Sn3SiGe4 (space group P-43m), Al substituting for Sn, 1 in 12 | PBE+D3(BJ) (remark: doubtful: it includes the strain energy of another functional's geometry) | substitution energy: 0.08 eV
YSi2 (space group P6/mmm), In substituting for Si, 1 in 16 | PET-MAD-S 1.6 (machine-learned potential) | substitution energy: 0.67 eV